Experiment gives BaSi2 (Pnma) a thermal conductivity of 1.55 W/(m K) (293 K, approximate). When orthorhombic BaSi2 (temperature: 300) is calculated with Boltzmann equation in r2SCAN, the isotropic average of the lattice thermal conductivity tensor at 300 K (Boltzmann transport, r2SCAN meta-GGA) is 1.44 W/mK, the 300 K lattice thermal conductivity (LTC) in the lowest-κ direction from r2SCAN Boltzmann transport calculations is 1.29 W/mK, the lattice thermal conductivity anisotropy ratio κ_max/κ_min at 300 K (BTE, r2SCAN) is 1.24, the average frequency-normalised phonon linewidth at 300 K (Boltzmann transport, r2SCAN) is 2.40 % and the coherence fraction κC/(κP + κC) at 300 K from r2SCAN BTE calculations is 7.00 %.